Simulation summary

Crystal, System, Functional, Remark, Core-level O 1s binding-energy shift (relative to its element's mean in the defect-free film) [eV]
a-InGaZnO₄ cooled at a rate of 3 × 10¹² K/s, "O atom (neighbours Zn at 1.94 Å (which has 4 O), Zn at 1.97 Å (4 O), Zn at 2.04 Å (4 O), In at 2.08 Å (5 O); 2.96 Å from the defect) at an O vacancy holding one H (charge +1; as H on metal; the missing O was bonded to 3 In; nearest metals In at 2.1 Å, In at 2.1 Å, In at 2.2 Å, Zn at 2.9 Å and Ga at 3.4 Å)", r2SCAN ΔSCF, "not checked against measurements; a learned potential made the glass; without the cell's charged background, about 0.2 eV higher per unit of positive charge", -0.05